## Y3PS2 (C2/m), C2/m order
MACE-MPA-0 (machine-learned potential) results
arithmetic mean of the Voigt and Reuss shear moduli: 52.84 GPa
E$_{VRH}$: 131.1 GPa
frequency of the highest optical mode at Γ in the computed cell: 303.1 1/cm
energy relative to the ordered Immm structure: -4.800 meV per atom
ν$_H$: 0.240
polycrystalline longitudinal sound velocity: 5.803 km s⁻¹

## MgZnSnO4 (Cm)
MACE-MPA-0+D3(BJ) (machine-learned potential) results
arithmetic mean of the Voigt and Reuss shear moduli: 49.36 GPa
E$_{VRH}$: 132.4 GPa
ν$_H$: 0.341
polycrystalline longitudinal sound velocity: 6.396 km s⁻¹
transverse acoustic velocity v$_T$ in polycrystalline form: 3.140 km s⁻¹
θ$_D$ from elastic constants: 447.5 K

## ZnCu$_2$GeS$_4$ (Ama2)
PET-OMat-S (machine-learned potential) results
arithmetic mean of the Voigt and Reuss shear moduli: 34.69 GPa
E$_{VRH}$: 90.07 GPa
frequency of the highest optical mode at Γ in the computed cell: 368.5 1/cm
energy relative to the ordered I$\bar{4}$ structure: 6.013 meV per atom
ν$_H$: 0.298
polycrystalline longitudinal sound velocity: 5.305 km s⁻¹

## Pd$_9$MnW$_2$ (P4/mmm)
PET-OMat-S (machine-learned potential) results
arithmetic mean of the Voigt and Reuss shear moduli: 80.01 GPa
E$_{VRH}$: 209.6 GPa
elastic stiffness coefficient c$_{11}$: 268.3 GPa
elastic stiffness coefficient c$_{12}$: 144.8 GPa
elastic stiffness coefficient c$_{13}$: 144.2 GPa
elastic stiffness coefficient c$_{33}$: 253.3 GPa